Pd3Au3Zn2Al4 (P1), (001) surface; r²SCAN; surface energy 1.06 J/m²
CrCuO₄(121) surface (No. 2); r2SCAN+U+rVV10; surface energy 0.53 J/m²
CSi₃W₂Zr₃(10-10) surface (No. 193); r²SCAN; surface energy 2.01 J/m²
KY2CuS4 (Cmcm), (130) surface, another cut; r²SCAN (remark: may be polar); surface energy 0.73 J/m²
FKXe₃₄(10-13) surface (No. 187); r2SCAN+rVV10; surface energy 0.07 J/m²
V4ZnSi7 (C2/c), (26-1) surface; r²SCAN; surface energy 1.94 J/m²
HfTa2Co2CuInSn2 (Imm2), (100) surface, no spin; r²SCAN; surface energy 2.19 J/m²
ordered Hf₀.₅Ti₁.₅S₃(11-23) surface (No. 148); r2SCAN+rVV10; surface energy 0.78 J/m²
La2BC (C2/m), (10-1) surface; r²SCAN; surface energy 0.77 J/m²
2H-Se₂V(0001) surface; r2SCAN+rVV10; surface energy 0.18 J/m²
Pd₂RuTi₂(107) surface (No. 139); r²SCAN; surface energy 2.09 J/m²
In₂Sn₇Te₁₀(100) surface (No. 123); r2SCAN+rVV10; surface energy 0.33 J/m²
ordered K₂PdGe₀.₅Si₄.₅S₁₂(100) surface (No. 85); r²SCAN; surface energy 0.10 J/m²
Mg3Cu2 (P4/mbm), (101) surface; r²SCAN; surface energy 1.11 J/m²
CKLaO₄(0001) surface (No. 187); GGA-PBEsol; surface energy 0.66 J/m²
Mg₆O₈Ti(211) surface (No. 225); r²SCAN; surface energy 2.05 J/m²